LAK on r2SCAN geometries run on amorphous InGaZnO4 of low density (5.53 g/cm³), Ga atom (bonded to 4 O and 1 H; to 4 O without the defect; 1.97 Å from the defect) at interstitial H (charge -1; as H on metal; nearest metals Ga at 1.7 Å, Ga at 2.0 Å, Zn at 2.9 Å, Ga at 2.9 Å and Ga at 3.4 Å) (remark: such values missed their lab check; a learned potential made the glass; usually not the lowest form at this charge; includes a lasting rearrangement of the glass; the sign means little, as η is near 1) finished: quadrupole coupling C_Q of ⁷¹Ga = -17.2 MHz